DFT results

1. barium lanthanum zirconium oxide (Ba₂LaZrO₆) (C2/m), under uniaxial strain of -1.6% in the [010] direction: r²SCAN near-Fermi-level density of states (DOS, window half-width ≈ 0.2 eV) 1.027 states/eV per atom, E(ε) − E(0) 1.660 meV per atom, σ_uniaxial (tensile > 0) -2.087 GPa